Calculated properties

| formula | space group | case | functional | result |
|---|---|---|---|---|
| YTc4Si | Cmcm | - | r²SCAN+rVV10 | enthalpy of formation -0.35 eV atom⁻¹ |
| NiO2 | Fd-3m | temperature: 300, grain: 50 | Boltzmann equation in PET-MAD, on a structure that the potential relaxed and DFT didn't | average phonon thermal conductivity at room temperature from Boltzmann transport with an ML potential 97.73 W/(m·K); κ_ph at room temperature along the most thermally conductive direction, from the BTE using a machine learning potential (MLP) 97.73 W/(m·K); lattice contribution to the thermal conductivity at room temperature, minimized over direction (Boltzmann equation, ML interatomic potential) 97.73 W/(m·K); max-to-min anisotropy ratio of the phonon thermal conductivity at room temperature from BTE calculations with a machine-learned force field 1.00; orientation-averaged phonon thermal conductivity at room temperature excluding phonon-isotope scattering (BTE with MLIP force constants) 108.52 W/(m·K); mean frequency-normalised phonon linewidth at room temperature from MLIP-based Boltzmann transport 0.20 % |
| Ca4SbBr5 | Cmmm | - | r²SCAN+rVV10 | modulus of rigidity (G) 14 GPa; modulus of elasticity 37 GPa |
| HgIn | Pm-3m | - | DFT (PBEsol) | net magnetization 0.00 μB per atom |